* antipolar orthorhombic (Pbca) ZrO2 with Ce on 12.5% of the cation sites, with the dopants filling adjacent cation planes in turn, normal to the polar phase's c axis, no applied stress or strain, modeled with a Zr₂₈Ce₄O₆₄ cell: r2SCAN+rVV10 crystal volume per cation-sublattice site 34.59 Å^3
* ZB AlN containing 25% boron (cation basis), fully relaxed, single Al₃₆B₁₂N₄₈ SQS: r2SCAN+rVV10 crystal volume per cation-sublattice site 18.35 Å^3
* La,Ta:Hf₀.₅Zr₀.₅O₂, orthorhombic Pbcn, 3.12% La + 3.12% Ta on cation sites, fully relaxed, single Hf₁₅Zr₁₅LaTaO₆₄ SQS: r2SCAN+rVV10 crystal volume per cation-sublattice site 36.76 Å^3
* wurtzite-structure AlN with 8.33% of its cation sites occupied by Lu, fully relaxed, one Al₄₄Lu₄N₄₈ SQS, uniform switching through the layered hexagonal (P6_3/mmc) structure: r2SCAN+rVV10 transition-state cell volume normalised by the number of cation sites 20.48 Å^3, c/a (TS) 1.291, calculated band gap E_g (at the transition state) 3.45 eV
* tetragonal (P42/nmc) HfO2 with Ca on 6.25% of the cation sites and compensating vacancies on 3.12% of the O sites, stress-free, one quasi-random Hf30Ca2O62 cell: r2SCAN+rVV10 (remark: the tetragonal cell is distorted, and is tetragonal only on average) crystal volume per cation-sublattice site 33.22 Å^3
* Ba-doped polar orthorhombic HfO₂ (Pca2₁) with Ba on 3.12% of cation sites and charge-compensating vacancies on 1.56% of O sites, film orientation (111), -3% biaxial strain, Hf₃₁BaO₆₃ simulation cell, one quasi-random structure: r2SCAN+rVV10 crystal volume per cation-sublattice site 32.20 Å^3, mean polar displacement of the anions from their fluorite sites 0.313 Å, mean of the two in-plane normal stresses (positive in tension) -13.6 GPa
* Sb-doped tetragonal (P42/nmc) ZrO₂ with Sb on 18.8% of cation sites and compensating vacancies on 4.69% of O sites, fully relaxed, single Zr₂₆Sb₆O₆₁ SQS: r2SCAN+rVV10 (remark: the tetragonal cell is distorted, and is tetragonal only on average) crystal volume per cation-sublattice site 34.65 Å^3
* wurtzite AlN with Mg on 8.33% of the cation sites and Ti on 8.33% of the cation sites, stress-free, one quasi-random Al40Mg4Ti4N48 cell: r2SCAN+rVV10 crystal volume per cation-sublattice site 21.35 Å^3, c/a ratio 1.582, average internal structural parameter u 0.3849
* antipolar Pbca Hf₀.₅Zr₀.₅O₂ co-doped with 12.5% Y and 6.25% Ti on the cation sublattice and charge-compensated by 3.12% vacancies on the O sublattice, fully relaxed, single Hf₁₃Zr₁₃Y₄Ti₂O₆₂ SQS: r2SCAN+rVV10 crystal volume per cation-sublattice site 33.83 Å^3
* charge-compensated Al/Ge co-doped polar orthorhombic Hf₀.₅Zr₀.₅O₂ (Pca2_1) with Al on 12.5% and Ge on 6.25% of cation sites and vacancies on 3.12% of O sites, stress-free, one Hf₁₃Zr₁₃Al₄Ge₂O₆₂ SQS, most favourable unconstrained ferroelectric reversal path identified in a cell of 32 f.u.: r2SCAN+rVV10 (remark: the polar phase is strongly distorted) transition-state cell volume normalised by the number of cation sites 33.28 Å^3, calculated band gap E_g (at the transition state) 4.29 eV
* Ni-doped polar orthorhombic Hf₀.₅Zr₀.₅O₂ (Pca2₁) with Ni on 9.38% of cation sites and charge-compensating vacancies on 4.69% of O sites, zero stress, single Zr₁₅Hf₁₄Ni₃O₆₁ SQS, homogeneous polarization switching via Pbcm, O ions crossing the cation planes: r2SCAN+rVV10 transition-state cell volume normalised by the number of cation sites 32.49 Å^3, calculated band gap E_g (at the transition state) 1.80 eV
* polar orthorhombic (Pca21) Hf0.5Zr0.5O2 with Fe on 6.25% of the cation sites and compensating vacancies on 1.56% of the O sites, stress-free, one quasi-random Hf15Zr15Fe2O63 cell, lowest unconstrained path found for polarization reversal in 32 formula units: r2SCAN+rVV10 transition-state cell volume normalised by the number of cation sites 33.43 Å^3, calculated band gap E_g (at the transition state) 2.17 eV
* polar orthorhombic (Pca21) Hf0.5Zr0.5O2 with Ge on 3.12% of the cation sites, stress-free, one quasi-random Zr16Hf15GeO64 cell, lowest unconstrained path found for polarization reversal in 32 formula units: r2SCAN+rVV10 transition-state cell volume normalised by the number of cation sites 33.54 Å^3, calculated band gap E_g (at the transition state) 4.74 eV
* tetragonal (P42/nmc) Hf0.5Zr0.5O2 with Y on 12.5% of the cation sites and compensating vacancies on 3.12% of the O sites, clamped to the polar phase's (001) plane at +2% biaxial strain, in its own lowest orientation, one quasi-random Hf14Zr14Y4O62 cell: r2SCAN+rVV10 (remark: the tetragonal cell is distorted, and is tetragonal only on average) crystal volume per cation-sublattice site 35.18 Å^3, mean of the two in-plane normal stresses (positive in tension) 7.6 GPa
* tetragonal (P42/nmc) HfO₂ co-doped with Gd on 6.25% and Ti on 3.12% of the cation sites, with compensating vacancies on 1.56% of the O sites, fully relaxed, single Hf₂₉Gd₂TiO₆₃ SQS: r2SCAN+rVV10 crystal volume per cation-sublattice site 33.20 Å^3
* Y-doped polar orthorhombic ZrO₂ (Pca2₁) with Y on 6.25% of cation sites and charge-compensating vacancies on 1.56% of O sites, epitaxially strained to the (001) plane of the polar phase at +2% biaxial strain, in its own lowest-energy orientation, single Zr₃₀Y₂O₆₃ SQS: r2SCAN+rVV10 crystal volume per cation-sublattice site 34.98 Å^3, mean of the two in-plane normal stresses (positive in tension) 5.6 GPa
* layered hexagonal (held flat) AlN with Sc on 41.7% of the cation sites, clamped to the wurtzite phase's (0001) plane at -2% biaxial strain, one quasi-random Al28Sc20N48 cell: r2SCAN+rVV10 crystal volume per cation-sublattice site 20.84 Å^3, c/a ratio 1.413, mean of the two in-plane normal stresses (positive in tension) -36.4 GPa
* rock salt-type Al₀.₆₇Sc₀.₃₃N:Y (16.7% of cations), fully relaxed, single Al₂₄Sc₁₆Y₈N₄₈ SQS: r2SCAN+rVV10 crystal volume per cation-sublattice site 21.05 Å^3
* wurtzite AlN co-doped with Zn (8.33% of cation sites) and Hf (8.33% of cation sites), stress-free, one Al₄₀Zn₄Hf₄N₄₈ SQS, most favourable unconstrained ferroelectric reversal path identified in a cell of 48 f.u.: r2SCAN+rVV10 transition-state cell volume normalised by the number of cation sites 22.01 Å^3, c/a (TS) 1.584, calculated band gap E_g (at the transition state) 2.88 eV
* Ca-Hf codoped zincblende AlN with 25% and 25% of the cations replaced, respectively, fully relaxed, single Al₂₄Ca₁₂Hf₁₂N₄₈ SQS: r2SCAN+rVV10 crystal volume per cation-sublattice site 26.23 Å^3
* polar orthorhombic (Pca21) Hf₀.₅Zr₀.₅O₂ with Ge on 6.25% of the cation sites, film orientation (111), -1% biaxial strain, Hf₁₅Zr₁₅Ge₂O₆₄ simulation cell, one quasi-random structure: r2SCAN+rVV10 crystal volume per cation-sublattice site 33.03 Å^3, mean polar displacement of the anions from their fluorite sites 0.250 Å, mean of the two in-plane normal stresses (positive in tension) -4.2 GPa
* wurtzite-structure AlN with 41.7% of its cation sites occupied by Er, fully relaxed, one Al₂₈Er₂₀N₄₈ SQS, uniform switching through the layered hexagonal (P6_3/mmc) structure: r2SCAN+rVV10 (remark: 4f levels left out) transition-state cell volume normalised by the number of cation sites 25.29 Å^3, c/a (TS) 1.280, calculated band gap E_g (at the transition state) 1.70 eV
* Sr-doped polar orthorhombic ZrO₂ (Pca2₁) with Sr on 3.12% of cation sites and charge-compensating vacancies on 1.56% of O sites, (001) film, -3% biaxial strain, Zr₃₁SrO₆₃ SQS cell, homogeneous polarization switching with polar and spacer layers interchanged: r2SCAN+rVV10 transition-state cell volume normalised by the number of cation sites 32.84 Å^3, calculated band gap E_g (at the transition state) 4.10 eV
* polar orthorhombic (Pca21) Hf0.5Zr0.5O2 with Gd on 6.25% of the cation sites, Si on 3.12% of the cation sites and compensating vacancies on 1.56% of the O sites, stress-free, one quasi-random Zr15Hf14Gd2SiO63 cell, lowest unconstrained path found for polarization reversal in 32 formula units: r2SCAN+rVV10 (remark: 4f levels left out) transition-state cell volume normalised by the number of cation sites 34.00 Å^3, calculated band gap E_g (at the transition state) 4.44 eV